According to transition-state theory on r2SCAN+rVV10 (no better than guessing on published processes), the initial uptake of dichlorobis(cyclopentadienyl)hafnium with no inhibitor on disordered RuO2 layer on Ru(0001), with 3.8 OH per nm² (a model of ruthenium's native oxide) versus amorphous SiO2 with 4.1 OH per nm² (precursor at 10 Pa) (remark: this method missed its lab check on sticking probabilities; first steps on ideal surfaces, not a film's selectivity; one patch of a glass that a learned potential made; the reference surface relaxed to a lower form; the slab has a lower form; this approach missed its lab check on selectivity; uptake on SiO2 may be too low) has a log10 of the uptake rate on oxidised Ru over that on SiO₂ at 250 °C of 3.0 and a log10 of the uptake rate on oxidised Ru over that on SiO₂ at 350 °C of 3.6.